Computed values

At the r2SCAN+rVV10 level, InMe3 adsorbed on GaAs(110), with one OH on each top Ga and one H on each top As (coverage 0.74 per nm², reacted: split into InC2H8O (with H2O from the surface, unbound) and CH3 (on Ga), 1 In-C bond opened) (remark: not checked against measurements; the surface is metastable, as it has a lower form; other products may be lower) shows an adsorption energy of the reacted state relative to the gas-phase molecule (negative if exothermic) of -1.81 eV.
According to DFT-HSE06, O_i near the SiO$_{2}$/GaN interface, both polar faces of GaN (6.2 Å into the amorphous SiO2 from interface 1, the Ga face, (0001), of GaN against SiO2, bonded to 1 O + 1 Si at charge +1, bonded to 1 Ga + 1 Si at charge -2) (remark: one site in one model; its depth differs with its charge; this method missed its lab check) has an isotropic 17O hyperfine parameter at the most spin-polarized atom in charge state +1 of -51.6 MHz.